DFT results

Within r2SCAN, tetragonal Ta2Ag in I4/mmm, No. 139 is found to have a D(E) averaged from about 0.2 eV below to about 0.2 eV above EF of 0.561 states/eV per atom, a mean Fermi velocity ⟨vF⟩ of 5.889 10⁵ m/s, an orientationally averaged unscreened plasma frequency of 5.916 eV, a ħω_p,ab of 6.347 eV, a Drude ħω_p (c-axis component) of 4.943 eV and a direction-averaged ρλ of 9.724 10⁻¹⁶ Ω m².
orthorhombic Au5Al in Cmmm, No. 65 was studied in PBEsol, where its D(E) averaged from about 0.2 eV below to about 0.2 eV above EF equals 0.303 states/eV per atom.
trigonal CaLaPd2As2 in P-3m1, No. 164 (uniaxial strain ∥ [11-20]: +1.2%) was studied in r2SCAN, where its D(E) averaged from about 0.2 eV below to about 0.2 eV above EF equals 0.259 states/eV per atom, its E(ε) − E(0) equals 0.836 meV/atom and its uniaxial normal stress (compression negative) equals 1.129 GPa.
Within LDA, MoAl in Cmcm is found to have a D(E) averaged from about 0.2 eV below to about 0.2 eV above EF of 0.739 states/eV per atom and a mean Fermi velocity ⟨vF⟩ of 3.442 10⁵ m/s.
HfAg in P21/m was studied in PBEsol (remark: doubtful: it relaxed to a cell whose proportions differ from the given one's by over 8%), where its D(E) averaged from about 0.2 eV below to about 0.2 eV above EF equals 1.088 states/eV per atom, its mean Fermi velocity ⟨vF⟩ equals 2.344 10⁵ m/s, its Voigt–Reuss–Hill shear modulus equals 29.70 GPa, its Young's modulus (Voigt–Reuss–Hill average) equals 82.41 GPa, its orientationally averaged unscreened plasma frequency equals 3.601 eV and its direction-averaged ρλ equals 12.18 10⁻¹⁶ Ω m².
Within PBEsol, CoCN2 in P63/mmc (-3% biaxial strain in the (0001) plane) is found to have a D(E) averaged from about 0.2 eV below to about 0.2 eV above EF of 0.353 states/eV per atom, an E(ε) − E(0) of 11.56 meV/atom and an average in-plane stress (tensile positive) of -7.486 GPa.
Within r2SCAN, Nb6TiPt in Pm-3 (remark: doubtful: the average over energy may be far from the value at the Fermi level itself, and can even change the other way) is found to have a D(E) averaged from about 0.2 eV below to about 0.2 eV above EF of 1.276 states/eV per atom.
Within MS-B86bl, ZrPtRuZn in F-43m is found to have a D(E) averaged from about 0.2 eV below to about 0.2 eV above EF of 0.115 states/eV per atom.